Relaxed structures from a DFT study of Cd on In's site at the In core of the 30° Shockley partial in InP (F-43m)

They can include metastable forms and reference structures, such as a clean host or a free molecule. Learned potentials proposed many of the starting structures, and made any amorphous part.

The defect in the dipole's cell (CdIn287P288), relaxed in r2SCAN:
576
Lattice="22.3452 -20.4671 0.9988 21.172 20.4671 -0.9253 0 0 16.707" pbc="T T T"
P 13.005 9.788 -0.402
P 27.513 9.78 -0.254
In 15.433 10.628 -0.275
In 29.909 10.643 -0.338
P 15.463 13.192 -0.253
P 17.894 6.389 -0.223
P 25.144 6.376 -0.187
In 20.311 7.229 -0.187
In 27.547 7.227 -0.249
P 20.283 9.784 -0.207
In 22.696 10.631 -0.202
P 22.698 13.187 -0.167
In 17.887 14.043 -0.176
In 25.103 14.038 -0.201
P 22.812 2.969 -0.098
In 17.968 3.837 -0.149
In 25.215 3.822 -0.123
P 17.959 16.603 -0.084
P 25.129 16.592 -0.119
In 20.385 17.47 -0.063
In 15.858 0.443 0.039
In 22.948 0.416 0.041
P 13.521 -0.479 0.142
In 20.705 -2.981 0.176
In 13.548 -3.032 0.293
In 28.002 -2.987 0.251
P 30.529 -7.23 0.397
P 32.98 -3.741 0.386
In 11.176 -6.563 0.482
In 32.946 -6.326 0.491
P 11.225 -4.048 0.493
P 8.738 -7.283 0.62
In 6.346 -3.004 0.736
In 35.442 -2.976 0.811
P 6.391 -0.441 0.87
In 4.058 0.47 0.988
P 42.952 -0.438 1.096
P 35.732 -0.453 1.162
In 40.558 0.425 1.161
P 4.404 3.004 1.239
In 6.859 3.832 1.303
P 6.92 6.389 1.419
In 35.954 3.938 1.476
P 35.986 6.476 1.54
P 9.973 -0.636 1.634
Cd 33.563 0.657 1.596
In 9.36 7.202 1.619
P 11.892 2.922 1.719
P 33.572 3.147 1.697
In 31.151 7.289 1.713
P 31.133 9.833 1.735
In 11.793 10.664 1.668
In 14.302 3.825 1.848
P 14.244 6.382 1.767
P 28.763 6.399 1.836
P 16.652 9.787 1.825
In 26.309 10.631 1.841
In 28.808 3.845 1.882
P 21.524 6.379 1.909
In 16.667 7.228 1.855
In 23.933 7.227 1.899
P 23.903 9.782 1.884
In 19.072 10.632 1.88
P 19.091 13.191 1.913
P 26.304 13.185 1.873
In 21.506 14.044 1.931
P 19.184 2.977 1.961
P 26.424 2.969 1.972
In 21.595 3.824 1.978
P 21.566 16.602 2.02
In 23.977 17.469 1.995
P 24.189 -0.439 2.129
P 31.392 -0.428 2.123
In 12.243 0.412 2.145
In 19.348 0.428 2.141
In 26.588 0.416 2.103
In 21.941 -16.616 2.239
P 16.949 -0.425 2.189
P 19.532 -17.481 2.281
P 22.007 -14.058 2.328
In 24.424 -13.208 2.337
In 21.999 -6.386 2.341
P 21.933 -3.832 2.268
In 17.103 -2.978 2.301
In 24.346 -2.991 2.28
In 17.22 -13.17 2.383
P 17.209 -10.621 2.419
P 24.445 -10.649 2.371
In 19.618 -9.782 2.371
In 26.867 -9.807 2.418
P 19.587 -7.228 2.357
P 26.858 -7.246 2.39
In 14.753 -6.4 2.445
P 14.709 -3.845 2.407
P 29.242 -3.84 2.369
In 31.66 -2.953 2.416
In 29.28 -6.4 2.466
In 9.962 -3.099 2.477
P 31.725 -10.688 2.565
In 12.375 -9.811 2.561
P 12.357 -7.264 2.606
P 34.159 -7.225 2.605
In 7.532 -6.433 2.714
In 36.594 -6.413 2.826
P 7.559 -3.883 2.774
In 7.823 0.43 2.802
P 36.65 -3.848 2.911
In 39.091 -3.004 3.005
P 2.972 -0.438 3.096
P 39.309 -0.445 3.225
In 0.586 0.437 3.151
In 36.933 0.456 3.246
P 8.134 2.93 3.375
P 37.105 3.006 3.54
In 34.777 7.276 3.649
In 10.592 3.723 3.748
P 10.584 6.308 3.73
In 32.344 3.955 3.759
P 32.356 6.487 3.801
In 13 7.21 3.838
P 13.005 9.785 3.776
In 29.923 10.664 3.83
In 27.548 7.245 3.924
P 27.523 9.798 3.921
In 15.43 10.633 3.904
P 15.455 13.199 3.926
P 15.527 2.971 3.974
P 30.002 3.004 3.986
In 17.953 3.818 4.033
In 25.211 3.829 4.049
P 17.888 6.375 3.955
P 25.149 6.383 3.986
In 20.306 7.223 3.992
P 20.286 9.782 3.97
In 22.699 10.634 3.976
P 22.715 13.193 4.009
In 17.88 14.041 4.001
In 25.123 14.053 3.976
In 30.129 0.456 4.131
P 22.814 2.971 4.074
P 17.942 16.602 4.092
P 25.19 16.614 4.055
In 20.365 17.464 4.114
P 20.584 -0.436 4.215
P 27.765 -0.448 4.23
In 15.66 0.427 4.239
In 22.975 0.421 4.202
P 23.13 -17.473 4.326
In 25.552 -16.612 4.335
In 18.342 -16.61 4.377
P 25.627 -14.055 4.43
In 20.804 -13.2 4.422
P 23.21 -7.238 4.437
In 18.378 -6.391 4.448
P 18.319 -3.838 4.382
P 25.571 -3.841 4.388
In 20.72 -2.988 4.351
In 27.992 -2.999 4.429
P 13.222 -0.434 4.369
P 18.393 -14.052 4.463
In 28.053 -13.212 4.5
P 20.815 -10.641 4.458
P 28.087 -10.65 4.519
In 16.002 -9.794 4.52
In 23.23 -9.796 4.456
P 15.975 -7.244 4.516
In 25.63 -6.4 4.467
In 13.477 -2.983 4.474
P 13.6 -10.652 4.617
In 30.515 -9.807 4.634
P 30.524 -7.232 4.577
P 32.963 -3.759 4.564
In 11.113 -6.354 4.668
In 32.945 -6.347 4.671
P 11.058 -3.765 4.687
P 8.732 -7.253 4.794
In 6.434 -2.998 4.904
In 35.412 -2.999 4.992
P 6.736 -0.439 4.995
In 4.293 0.429 5.131
P 42.866 -0.441 5.274
In 40.48 0.437 5.336
P 35.7 -0.434 5.35
P 4.444 2.983 5.406
In 6.884 3.816 5.46
P 6.932 6.379 5.583
In 35.981 3.916 5.659
P 35.972 6.456 5.732
In 33.527 0.678 5.834
In 9.365 7.203 5.788
In 11.795 10.665 5.846
P 11.843 2.886 5.926
P 33.551 3.164 5.873
P 14.231 6.36 5.949
In 31.136 7.301 5.894
P 31.128 9.841 5.908
In 14.274 3.794 6.038
P 28.751 6.407 6.012
In 16.657 7.216 6.031
P 16.649 9.778 5.998
In 26.308 10.625 6.018
P 19.192 2.975 6.134
P 26.407 2.972 6.147
In 28.786 3.857 6.065
P 21.527 6.376 6.085
In 23.935 7.223 6.075
P 23.902 9.778 6.061
In 19.07 10.627 6.055
P 19.094 13.188 6.083
P 26.298 13.177 6.056
In 21.509 14.044 6.101
In 21.601 3.822 6.154
P 21.573 16.604 6.182
In 23.983 17.479 6.151
P 16.969 -0.435 6.286
P 24.15 -0.446 6.314
P 31.357 -0.441 6.271
In 19.363 0.426 6.277
In 26.535 0.42 6.29
In 21.927 -16.611 6.418
P 19.512 -17.476 6.46
P 21.999 -14.055 6.506
In 24.415 -13.199 6.516
P 24.443 -10.642 6.547
P 19.581 -7.234 6.542
In 21.993 -6.393 6.523
P 14.71 -3.855 6.534
P 21.925 -3.838 6.454
In 17.102 -2.986 6.457
In 24.337 -2.997 6.461
In 17.21 -13.181 6.565
P 17.201 -10.631 6.606
In 19.612 -9.789 6.553
In 26.866 -9.803 6.599
P 26.859 -7.241 6.568
In 14.758 -6.408 6.602
In 29.283 -6.396 6.648
P 29.244 -3.828 6.551
In 31.677 -2.992 6.618
In 12.103 0.402 6.565
P 31.727 -10.688 6.74
In 12.374 -9.818 6.697
P 12.359 -7.272 6.695
P 34.159 -7.225 6.788
In 7.526 -6.448 6.904
In 9.927 -3.097 6.915
In 36.589 -6.395 7.005
P 7.529 -3.903 6.995
P 36.632 -3.825 7.099
In 39.082 -3.002 7.183
P 2.996 -0.426 7.18
In 7.683 0.449 7.227
In 0.6 0.438 7.26
P 39.269 -0.441 7.41
In 36.89 0.462 7.529
P 8.091 2.967 7.577
P 9.933 -0.627 7.743
P 37.092 3.011 7.743
In 34.763 7.296 7.839
In 10.563 3.744 7.942
P 10.575 6.323 7.909
In 32.325 3.948 7.998
P 32.348 6.485 7.966
In 12.997 7.214 8.015
P 13.006 9.788 7.954
In 29.908 10.644 8.011
P 15.558 2.975 8.148
P 17.896 6.387 8.13
In 27.542 7.229 8.113
P 20.285 9.783 8.146
P 27.512 9.782 8.101
In 15.432 10.635 8.075
P 15.462 13.201 8.092
P 29.981 3.005 8.153
In 17.97 3.835 8.206
In 25.211 3.821 8.239
P 25.142 6.375 8.168
In 20.313 7.227 8.168
In 22.697 10.629 8.153
P 22.699 13.185 8.186
In 17.889 14.043 8.172
In 25.104 14.037 8.153
P 25.13 16.591 8.233
In 30.106 0.464 8.321
P 22.81 2.967 8.257
P 17.96 16.603 8.256
In 20.386 17.471 8.283
P 20.539 -0.432 8.402
P 27.742 -0.448 8.379
In 15.861 0.442 8.394
In 22.942 0.414 8.392
P 23.136 -17.475 8.49
In 25.561 -16.614 8.492
In 20.702 -2.984 8.529
P 13.523 -0.479 8.496
In 18.331 -16.611 8.564
P 18.389 -14.054 8.643
P 25.63 -14.057 8.595
In 20.8 -13.202 8.602
P 20.815 -10.646 8.636
In 23.23 -9.799 8.635
P 23.211 -7.242 8.615
In 18.363 -6.386 8.627
In 25.628 -6.401 8.645
P 18.295 -3.831 8.561
P 25.567 -3.844 8.564
In 13.549 -3.033 8.647
In 27.984 -2.994 8.614
In 28.06 -13.225 8.667
P 28.089 -10.659 8.693
In 15.986 -9.788 8.7
P 15.955 -7.234 8.697
P 13.574 -10.62 8.795
In 30.516 -9.81 8.81
P 30.525 -7.235 8.755
In 11.176 -6.563 8.836
P 11.226 -4.049 8.847
P 32.975 -3.758 8.758
In 32.946 -6.344 8.853
P 8.738 -7.283 8.971
In 6.347 -3.004 9.088
In 35.417 -2.928 9.191
P 6.393 -0.442 9.221
In 4.06 0.471 9.336
P 42.936 -0.435 9.429
In 40.54 0.429 9.483
P 35.588 -0.381 9.569
P 4.407 3.004 9.591
In 6.861 3.832 9.656
P 6.921 6.389 9.773
In 35.921 3.898 9.861
P 35.969 6.445 9.904
P 9.974 -0.636 9.988
P 33.516 3.131 10.049
In 9.36 7.203 9.973
In 11.795 10.666 10.025
P 11.893 2.922 10.073
P 14.244 6.382 10.121
In 31.139 7.3 10.071
P 31.13 9.841 10.086
In 14.303 3.825 10.202
P 28.76 6.392 10.194
In 16.668 7.228 10.206
P 16.653 9.787 10.172
P 23.903 9.781 10.239
In 19.073 10.633 10.232
In 26.309 10.63 10.198
P 26.304 13.185 10.228
P 19.187 2.976 10.316
P 26.424 2.969 10.331
In 21.598 3.822 10.337
In 28.815 3.835 10.277
P 21.525 6.377 10.264
In 23.935 7.225 10.257
P 19.091 13.192 10.263
In 21.506 14.045 10.282
In 23.977 17.47 10.346
P 31.256 -0.455 10.39
P 21.565 16.604 10.367
P 16.952 -0.426 10.544
P 24.168 -0.444 10.486
In 12.245 0.412 10.498
In 19.352 0.427 10.498
In 26.561 0.416 10.47
P 19.522 -17.481 10.631
In 21.934 -16.617 10.589
P 21.926 -3.838 10.623
In 24.338 -2.995 10.637
P 22.003 -14.06 10.681
In 17.202 -13.185 10.743
In 24.421 -13.211 10.69
P 24.442 -10.652 10.724
In 19.61 -9.79 10.726
P 26.853 -7.251 10.744
P 19.582 -7.236 10.711
In 21.993 -6.392 10.696
P 29.226 -3.845 10.728
In 17.103 -2.978 10.655
In 33.499 0.666 10.701
P 17.201 -10.634 10.774
In 26.864 -9.811 10.772
In 14.753 -6.4 10.799
In 29.274 -6.405 10.824
P 14.71 -3.845 10.761
In 9.962 -3.099 10.83
In 31.642 -2.963 10.776
P 31.727 -10.687 10.919
In 12.375 -9.812 10.918
P 12.357 -7.264 10.96
P 34.163 -7.224 10.965
In 7.532 -6.433 11.068
P 7.558 -3.883 11.127
In 36.597 -6.401 11.172
In 7.821 0.43 11.155
P 36.659 -3.837 11.254
In 39.107 -3.008 11.353
P 2.971 -0.437 11.44
In 0.584 0.438 11.486
P 39.36 -0.456 11.559
In 36.973 0.385 11.644
P 8.134 2.929 11.729
P 37.096 2.965 11.903
In 34.775 7.278 12.013
In 10.592 3.723 12.101
P 10.584 6.308 12.083
P 13.006 9.784 12.131
In 32.38 3.992 12.177
P 32.347 6.519 12.153
In 13 7.21 12.192
In 29.922 10.666 12.187
P 15.528 2.971 12.328
P 30.041 2.969 12.342
P 17.888 6.377 12.308
P 25.152 6.38 12.344
In 20.306 7.225 12.346
In 27.554 7.239 12.286
P 20.285 9.783 12.323
P 27.524 9.794 12.277
In 15.431 10.631 12.252
In 22.698 10.636 12.33
P 15.459 13.194 12.268
In 25.122 14.055 12.33
P 22.82 2.971 12.433
In 17.953 3.819 12.387
In 25.22 3.824 12.415
P 22.712 13.196 12.362
In 17.882 14.039 12.354
P 17.949 16.597 12.444
P 25.187 16.616 12.409
In 30.13 0.393 12.531
In 20.369 17.463 12.465
P 27.742 -0.452 12.585
P 20.588 -0.435 12.575
In 15.662 0.427 12.593
In 22.981 0.42 12.57
P 23.129 -17.472 12.673
In 18.317 -16.621 12.73
In 25.551 -16.611 12.685
P 18.319 -3.838 12.736
P 25.564 -3.847 12.743
In 20.72 -2.987 12.707
P 13.223 -0.434 12.723
P 18.389 -14.06 12.816
P 25.628 -14.054 12.782
In 20.799 -13.205 12.775
P 20.812 -10.646 12.812
In 23.227 -9.799 12.809
P 23.207 -7.242 12.791
In 18.379 -6.391 12.803
In 25.626 -6.403 12.822
In 13.477 -2.983 12.828
In 27.981 -2.998 12.793
In 28.054 -13.21 12.853
P 28.09 -10.647 12.872
In 16.003 -9.793 12.875
P 15.976 -7.243 12.87
P 30.532 -7.224 12.929
P 32.989 -3.73 12.912
P 13.603 -10.649 12.971
In 30.518 -9.8 12.987
In 11.113 -6.352 13.021
In 32.951 -6.318 13.023
P 11.058 -3.763 13.04
P 8.731 -7.251 13.148
In 6.431 -2.998 13.258
P 6.731 -0.439 13.348
In 35.46 -2.973 13.355
In 4.285 0.429 13.482
In 33.604 0.659 13.512
P 42.896 -0.444 13.62
In 40.517 0.435 13.679
P 35.857 -0.468 13.784
P 4.441 2.983 13.758
In 6.882 3.816 13.812
P 6.932 6.379 13.936
In 35.96 3.903 14.015
P 35.982 6.45 14.085
In 9.364 7.203 14.141
P 33.573 3.113 14.233
In 11.793 10.67 14.197
P 11.842 2.886 14.279
P 14.23 6.359 14.302
In 31.136 7.308 14.256
P 31.128 9.848 14.265
In 14.273 3.794 14.391
In 28.826 3.829 14.415
P 21.527 6.378 14.438
P 28.761 6.389 14.367
In 16.656 7.217 14.383
In 23.936 7.224 14.429
P 16.648 9.779 14.35
P 23.901 9.779 14.414
In 19.069 10.628 14.409
In 26.308 10.626 14.371
P 19.091 13.189 14.44
P 26.297 13.179 14.41
P 19.191 2.977 14.488
P 26.43 2.971 14.507
In 21.601 3.824 14.508
In 21.506 14.046 14.456
P 21.57 16.605 14.539
In 23.981 17.48 14.507
P 16.97 -0.434 14.64
P 31.494 -0.37 14.608
In 19.364 0.428 14.634
P 24.171 -0.441 14.681
In 26.565 0.418 14.667
P 19.516 -17.475 14.805
In 21.927 -16.611 14.767
P 21.928 -3.835 14.809
In 17.102 -2.985 14.811
In 24.34 -2.993 14.817
P 22.003 -14.054 14.857
In 17.212 -13.181 14.919
In 24.418 -13.197 14.868
P 24.447 -10.639 14.9
In 19.615 -9.787 14.907
P 19.584 -7.232 14.896
P 26.867 -7.235 14.92
In 21.996 -6.39 14.877
P 14.71 -3.853 14.887
P 29.266 -3.814 14.898
In 31.689 -2.908 14.943
In 12.101 0.402 14.918
P 17.206 -10.629 14.959
In 12.374 -9.814 15.049
In 26.87 -9.797 14.951
P 12.359 -7.268 15.048
In 14.759 -6.405 14.956
In 29.291 -6.38 14.997
P 31.727 -10.688 15.092
P 34.159 -7.22 15.137
In 7.526 -6.448 15.259
P 7.527 -3.903 15.349
In 9.926 -3.097 15.268
In 36.598 -6.42 15.356
P 36.663 -3.864 15.444
In 39.098 -3.001 15.54
P 2.997 -0.425 15.538
In 0.6 0.438 15.622
In 7.679 0.448 15.58
P 39.368 -0.451 15.772
In 37 0.451 15.873
P 8.088 2.966 15.93
P 9.93 -0.627 16.096
P 37.118 3.008 16.089
In 34.767 7.303 16.178
In 10.561 3.743 16.295
In 32.379 3.936 16.331
P 10.574 6.323 16.262
P 32.358 6.48 16.317
In 12.995 7.214 16.367
P 15.556 2.976 16.501
P 30.024 2.995 16.514
P 27.825 -0.435 16.744
In 30.224 0.444 16.683
P 23.135 -17.473 16.842
In 25.559 -16.614 16.845
P 20.543 -0.429 16.757
In 18.343 -16.609 16.914
P 25.631 -14.056 16.948
P 18.298 -3.827 16.915
P 25.582 -3.836 16.916
P 18.402 -14.051 16.994
In 20.809 -13.198 16.954
In 28.061 -13.223 17.02
P 28.091 -10.656 17.046
P 20.822 -10.64 16.989
In 23.236 -9.793 16.988
P 15.958 -7.229 17.05
P 23.218 -7.236 16.968
In 18.366 -6.383 16.98
In 25.637 -6.394 16.996
P 13.577 -10.612 17.146
In 15.99 -9.783 17.051
In 30.517 -9.806 17.162
